{"compound": "pristine (010) surface of MnP-type RhSi", "system": "142 Å² surface cell", "method": "r2SCAN + Boltzmann transport", "remark": "this method missed its lab check on pure metals", "diffuseness 1 - p of electron scattering (share of drift momentum lost, 0 if specular)": 0.730, "added resistivity times thickness per surface of a thick film (averaged over current directions) [μΩ cm nm]": 145.47, "added resistivity times thickness per surface of a thick film (current along [100]) [μΩ cm nm]": 242.10, "added resistivity times thickness per surface of a thick film (current along [001]) [μΩ cm nm]": 48.88, "diffuseness 1 - p of electron scattering (share of drift momentum lost, 0 if specular) (before relaxation)": 0.814, "added resistivity times thickness per surface of a thick film (if it were fully diffuse) [μΩ cm nm]": 199.16}